Calculated properties

Formula & Symmetry & System & Theory & Remark & Solution enthalpy at the solid solubility limit [eV] & ΔV [Å³ per solute atom] \\
\hline
tetragonal Ag2BaSn2 & I4/mmm & isolated Cu solute atom & r2SCAN & it replaces Ag & 0.21 & -8.0 \\